Simulation summary

HSE06 run on HoScO3 (holmium scandate) in Pnma, conduction electrons finished: thermopower at 600 K for a doping level of 1e+18 cm⁻³ = -830 μV K⁻¹, thermopower at 600 K for a doping level of 1e+19 cm⁻³ = -632 μV K⁻¹, thermopower at 600 K for a doping level of 1e+20 cm⁻³ = -434 μV K⁻¹, thermopower at 600 K for a doping level of 1e+21 cm⁻³ = -238 μV K⁻¹
HSE06+SOC run on Y4Al4O11 in P1, holes in the valence band finished: thermopower at 600 K for a doping level of 1e+18 cm⁻³ = 633 μV K⁻¹, thermopower at 600 K for a doping level of 1e+19 cm⁻³ = 434 μV K⁻¹, thermopower at 600 K for a doping level of 1e+20 cm⁻³ = 237 μV K⁻¹, thermopower at 600 K for a doping level of 1e+21 cm⁻³ = 61 μV K⁻¹
HSE06+SOC run on Pb2Se5 in P1, holes finished: thermopower at 600 K for a doping level of 1e+18 cm⁻³ = 491 μV K⁻¹, thermopower at 600 K for a doping level of 1e+19 cm⁻³ = 374 μV K⁻¹, thermopower at 600 K for a doping level of 1e+20 cm⁻³ = 209 μV K⁻¹, thermopower at 600 K for a doping level of 1e+21 cm⁻³ = 98 μV K⁻¹
HSE06+SOC run on Ba2SnSbP in P21/m, electrons finished: thermopower at 600 K for a doping level of 1e+18 cm⁻³ = -166 μV K⁻¹, thermopower at 600 K for a doping level of 1e+19 cm⁻³ = -208 μV K⁻¹, thermopower at 600 K for a doping level of 1e+20 cm⁻³ = -91 μV K⁻¹
HSE06+SOC run on AgCd2GaSe4 in I-42m, conduction electrons finished: thermopower at 600 K for a doping level of 1e+18 cm⁻³ = -314 μV K⁻¹, thermopower at 600 K for a doping level of 1e+19 cm⁻³ = -138 μV K⁻¹, thermopower at 600 K for a doping level of 1e+20 cm⁻³ = -43 μV K⁻¹
HSE06+SOC run on Ag3PSe4 in I-42m, holes in the valence band finished: thermopower at 600 K for a doping level of 1e+18 cm⁻³ = 756 μV K⁻¹, thermopower at 600 K for a doping level of 1e+19 cm⁻³ = 558 μV K⁻¹, thermopower at 600 K for a doping level of 1e+20 cm⁻³ = 361 μV K⁻¹, thermopower at 600 K for a doping level of 1e+21 cm⁻³ = 171 μV K⁻¹
r2SCAN+SOC run on SrMgB2O5 in P21/c, electrons finished: thermopower at 600 K for a doping level of 1e+18 cm⁻³ = -496 μV K⁻¹, thermopower at 600 K for a doping level of 1e+19 cm⁻³ = -300 μV K⁻¹, thermopower at 600 K for a doping level of 1e+20 cm⁻³ = -126 μV K⁻¹
r2SCAN+SOC run on ScVO4 (scandium vanadate) in Cmcm, conduction electrons finished: thermopower at 600 K for a doping level of 1e+18 cm⁻³ = -633 μV K⁻¹, thermopower at 600 K for a doping level of 1e+19 cm⁻³ = -436 μV K⁻¹, thermopower at 600 K for a doping level of 1e+20 cm⁻³ = -246 μV K⁻¹, thermopower at 600 K for a doping level of 1e+21 cm⁻³ = -106 μV K⁻¹
r2SCAN+SOC run on SrSb2 in P21/m, holes in the valence band (remark: The undoped crystal's own electrons and holes change the coefficient by 10 μV/K or more up to 10¹⁹ per cm³ at 300 K, up to 10²⁰ at 600 K and up to 10²⁰ at 900 K, and the second set's often at heavier doping and lower temperature too. Those values, of which some even have their sign reversed, hang on the gap, and on giving electrons and holes the same relaxation time. r2SCAN usually makes a gap too narrow. HSE06 gives these bands a gap of 0.07 eV) finished: thermopower at 600 K for a doping level of 1e+18 cm⁻³ = -35 μV K⁻¹, thermopower at 600 K for a doping level of 1e+19 cm⁻³ = -13 μV K⁻¹, thermopower at 600 K for a doping level of 1e+20 cm⁻³ = 107 μV K⁻¹, thermopower at 600 K for a doping level of 1e+21 cm⁻³ = 48 μV K⁻¹
r2SCAN+SOC run on BiScV2O8 in P-3m1, holes in the valence band finished: thermopower at 600 K for a doping level of 1e+18 cm⁻³ = 741 μV K⁻¹, thermopower at 600 K for a doping level of 1e+19 cm⁻³ = 542 μV K⁻¹, thermopower at 600 K for a doping level of 1e+20 cm⁻³ = 345 μV K⁻¹, thermopower at 600 K for a doping level of 1e+21 cm⁻³ = 153 μV K⁻¹
HSE06+SOC run on Ba2Ti3O8 in C2/m, electrons finished: thermopower at 600 K for a doping level of 1e+18 cm⁻³ = -780 μV K⁻¹, thermopower at 600 K for a doping level of 1e+19 cm⁻³ = -582 μV K⁻¹, thermopower at 600 K for a doping level of 1e+20 cm⁻³ = -384 μV K⁻¹, thermopower at 600 K for a doping level of 1e+21 cm⁻³ = -188 μV K⁻¹
r2SCAN+SOC run on C8H8BF2LiN2O4 in P21/m, holes in the valence band (remark: The holes are so heavy that they may hop rather than move in bands, which the calculation assumes) finished: thermopower at 600 K for a doping level of 1e+18 cm⁻³ = 775 μV K⁻¹, thermopower at 600 K for a doping level of 1e+19 cm⁻³ = 577 μV K⁻¹, thermopower at 600 K for a doping level of 1e+20 cm⁻³ = 378 μV K⁻¹, thermopower at 600 K for a doping level of 1e+21 cm⁻³ = 170 μV K⁻¹
r2SCAN+SOC run on MoO2Br2 (molybdenum dibromide dioxide) in Cc, conduction electrons finished: thermopower at 600 K for a doping level of 1e+18 cm⁻³ = -659 μV K⁻¹, thermopower at 600 K for a doping level of 1e+19 cm⁻³ = -461 μV K⁻¹, thermopower at 600 K for a doping level of 1e+20 cm⁻³ = -266 μV K⁻¹, thermopower at 600 K for a doping level of 1e+21 cm⁻³ = -119 μV K⁻¹
r2SCAN+SOC run on Y2S3 (yttrium(III) sulfide) in Pnma, conduction electrons (remark: The undoped crystal's own electrons and holes change the coefficient by 10 μV/K or more up to 10¹⁸ per cm³ at 900 K, and the second set's often at heavier doping and lower temperature too. Those values hang on the gap, and on giving electrons and holes the same relaxation time. r2SCAN usually makes a gap too narrow. HSE06 gives these bands a gap of 1.44 eV) finished: thermopower at 600 K for a doping level of 1e+18 cm⁻³ = -490 μV K⁻¹, thermopower at 600 K for a doping level of 1e+19 cm⁻³ = -295 μV K⁻¹, thermopower at 600 K for a doping level of 1e+20 cm⁻³ = -123 μV K⁻¹
HSE06+SOC run on CaNb2O4 in Pbcm, conduction electrons finished: thermopower at 600 K for a doping level of 1e+18 cm⁻³ = -708 μV K⁻¹, thermopower at 600 K for a doping level of 1e+19 cm⁻³ = -510 μV K⁻¹, thermopower at 600 K for a doping level of 1e+20 cm⁻³ = -314 μV K⁻¹, thermopower at 600 K for a doping level of 1e+21 cm⁻³ = -133 μV K⁻¹
r2SCAN+SOC run on SbAsTe3 in C2/m, holes in the valence band (remark: The undoped crystal's own electrons and holes change the coefficient by 10 μV/K or more up to 10¹⁸ per cm³ at 300 K, up to 10¹⁹ at 600 K and up to 10²⁰ at 900 K, and the second set's often at heavier doping and lower temperature too. Those values, of which some even have their sign reversed, hang on the gap, and on giving electrons and holes the same relaxation time. r2SCAN usually makes a gap too narrow. HSE06 gives these bands a gap of 0.35 eV) finished: thermopower at 600 K for a doping level of 1e+18 cm⁻³ = -27 μV K⁻¹, thermopower at 600 K for a doping level of 1e+19 cm⁻³ = 123 μV K⁻¹, thermopower at 600 K for a doping level of 1e+20 cm⁻³ = 192 μV K⁻¹, thermopower at 600 K for a doping level of 1e+21 cm⁻³ = 98 μV K⁻¹